Simulation summary

crystal  space group  system  theory  theoretical band gap Eg [eV]
ScCoGe  P6̄2m, hexagonal  (101̄0)-oriented surface, t_film = 11.0 Å  HSE12s  0.00
K₂MgH₃F  Immm, orthorhombic  (100)-oriented surface, t_film = 9.9 Å  hybrid DFT (HSE06)  3.97
TaTi₂O₆  P4₂/mnm, tetragonal  -  mTASK  0.26
CaPb₂Br₆  C2/m, monoclinic  freestanding sheet, 2 ML  r²SCAN+rVV10  3.62